DFT results

- the gas-phase reaction CH2ICHO → CH2CO + HI: r2SCAN-D4//PBE0-D3(BJ) (remark: not checked against measurements) ΔHr(T = 298 K) 47.6 kJ mol⁻¹
- gas-phase reaction Ga(iPr-amd) + H2O → Ga(OH) + HiPr-amd, iPr-amd: N,N'-diisopropylacetamidinato: PBE0-D3(BJ) (remark: not checked against measurements) 298 K reaction enthalpy -4.0 kJ mol⁻¹, entropy change of the reaction at 298 K and 1 bar 13 J/(mol K)
- gas-phase reaction Al(CH3)2Cl → Al(CH3)2 + Cl: CCSD(T)//PBE0-D3(BJ) (remark: not checked against measurements) ΔHr(T = 298 K) 509.1 kJ mol⁻¹
- gas-phase reaction Hf(NMe2)(OMe)3 → HfH(OMe)3 + MeN=CH2: ωB97M-V//PBE0-D3(BJ) (remark: not checked against measurements) 298 K reaction enthalpy 179.6 kJ mol⁻¹, G(products) − G(reactants) at 298 K and 1 bar 136 kJ mol⁻¹, G(products) − G(reactants) at 500 K and 1 bar 103 kJ mol⁻¹, G(products) − G(reactants) at 700 K and 1 bar 70 kJ mol⁻¹
- gas-phase ligand exchange Ir(C2H4)2Cp + AlH3 → IrH(C2H4)2 + AlH2Cp: PBE0-D3(BJ)//ωB97X-D3(BJ) (remark: not checked against measurements) ΔHr(T = 298 K) 97.6 kJ mol⁻¹
- gas-phase silylation MoO2(acac)2 + Si2H6 → MoO2(SiH3)(acac) + SiH3OC(CH3)(CHC(CH3)(O)), acac: acetylacetonate: r2SCAN-D4//ωB97X-D3(BJ) (remark: not checked against measurements; a species has a lower, rearranged form) ΔHr(T = 298 K) 82.0 kJ mol⁻¹
- gas-phase reaction Hf(N(CH3)2)4 + Si(OH)(NH2)3 → Hf(OSi(NH2)3)(N(CH3)2)3 + HN(CH3)2, second reactant: a molecular model of a silanol on nitride; surface modeled: silicon nitride: r2SCAN-D4//ωB97X-D3(BJ) (remark: not checked against measurements; the new group bends back onto the metal, which a surface may not allow) ΔHr(T = 298 K) -92.8 kJ mol⁻¹
- the gas-phase reaction Al(CH3)3 → Al(CH3)2 + CH3: PBE0-D3(BJ) (remark: not checked against measurements) ΔHr(T = 298 K) 332.1 kJ mol⁻¹, ΔrS(298 K, 1 bar) 144 J/(mol K)
- gas-phase reaction Sn(Me-amd)2 + H2O → Sn(OH)(Me-amd) + HMe-amd, Me-amd: N,N'-dimethylacetamidinato: ωB97M-V//PBE0-D3(BJ) (remark: not checked against measurements) 298 K reaction enthalpy 9.1 kJ mol⁻¹, G(products) − G(reactants) at 298 K and 1 bar 0.0 kJ mol⁻¹, G(products) − G(reactants) at 500 K and 1 bar -10 kJ mol⁻¹, G(products) − G(reactants) at 700 K and 1 bar -20 kJ mol⁻¹
- gas-phase reaction Ta(NtBu)(NMe2)3 + SiH4 → Ta(NtBu)H(NMe2)2 + SiH3(NMe2): PBE0-D3(BJ) (remark: not checked against measurements) 298 K reaction enthalpy 49.7 kJ mol⁻¹, entropy change of the reaction at 298 K and 1 bar 53 J/(mol K)
- the gas-phase reaction CrO2Cl2 + H2O → CrO2Cl(OH) + HCl: ωB97M-V//PBE0-D3(BJ) (remark: not checked against measurements) 298 K reaction enthalpy 14.7 kJ mol⁻¹, G(products) − G(reactants) at 298 K and 1 bar 14 kJ mol⁻¹, G(products) − G(reactants) at 500 K and 1 bar 13 kJ mol⁻¹, G(products) − G(reactants) at 700 K and 1 bar 11 kJ mol⁻¹
- the gas-phase addition MoO2I2 + Si2H6 → MoO(SiH3O)(SiH3)I2: CCSD(T)//ωB97X-D3(BJ) (remark: not checked against measurements) ΔHr(T = 298 K) -65.9 kJ mol⁻¹
- the gas-phase reaction CH3CH(CH3)CH3 → CH3CHCH3 + CH3: rev-vdW-DF2//PBE0-D3(BJ) ΔHr(T = 298 K) 356.8 kJ mol⁻¹
- the gas-phase silylation BCl3 + Si2H6 → BCl2SiH3 + SiH3Cl: PW6B95-D3(BJ)//ωB97X-D3(BJ) (remark: not checked against measurements) ΔHr(T = 298 K) 5.4 kJ mol⁻¹
- gas-phase protolysis Ni(acac)2 + N2H4 → Ni(NH2NH)(acac) + Hacac, Hacac: acetylacetone (enol), acac: acetylacetonate: PBE0-D3(BJ)//ωB97X-D3(BJ) (ωB97X-V for some structures) (remark: the same calculation in ωB97M-V missed its lab check on transition metals' reaction enthalpies; a ground state's spin is unsure) ΔHr(T = 298 K) 72.8 kJ mol⁻¹
- gas-phase reaction CH2CCHCCH → CH2CCCCH + H: PBE0-D3(BJ) ΔHr(T = 298 K) 326.5 kJ mol⁻¹, ΔrS(298 K, 1 bar) 113 J/(mol K)
- the gas-phase reaction In(NHMe)3 → InH(NHMe)2 + HN=CH2: r2SCAN-D4//PBE0-D3(BJ) (remark: not checked against measurements) 298 K reaction enthalpy 97.8 kJ mol⁻¹
- the gas-phase reaction Sb(OiPr)3 + H2O → Sb(OH)(OiPr)2 + iPrOH: CCSD(T)//PBE0-D3(BJ) (remark: not checked against measurements) 298 K reaction enthalpy 7.2 kJ mol⁻¹
- ligand-exchange pathway from B(CH3)3 + BH3 to BH(CH3)2 + BH2CH3 in the gas phase: r2SCAN-D4//ωB97X-D3(BJ) (remark: not checked against measurements) ΔHr(T = 298 K) -5.7 kJ mol⁻¹
- the gas-phase reaction Sn(hmds)2 + HF → SnF(hmds) + SiMe3(NHSiMe3), hmds: bis(trimethylsilyl)amido: PBE0-D3(BJ) (remark: not checked against measurements) 298 K reaction enthalpy -71.1 kJ mol⁻¹, entropy change of the reaction at 298 K and 1 bar 86 J/(mol K)
- gas-phase reaction AlMe2(OMe) → AlHMe2 + HCHO: ωB97M-V//PBE0-D3(BJ) (remark: not checked against measurements) 298 K reaction enthalpy 226.0 kJ mol⁻¹, G(products) − G(reactants) at 298 K and 1 bar 183 kJ mol⁻¹, G(products) − G(reactants) at 500 K and 1 bar 153 kJ mol⁻¹, G(products) − G(reactants) at 700 K and 1 bar 122 kJ mol⁻¹
- gas-phase reaction MoO2(acac)2 + H2 → MoO2H(acac) + Hacac, acac: acetylacetonato: ωB97M(2)//PBE0-D3(BJ) (remark: not checked against measurements) 298 K reaction enthalpy 122.0 kJ mol⁻¹
- gas-phase reaction BiPh3 + HF → BiPh2F + C6H6: CCSD(T)//PBE0-D3(BJ) (remark: not checked against measurements) 298 K reaction enthalpy -48.4 kJ mol⁻¹
- gas-phase reaction WO2I → WO2 + I: CCSD(T)//PBE0-D3(BJ) (remark: not checked against measurements) ΔHr(T = 298 K) 316.5 kJ mol⁻¹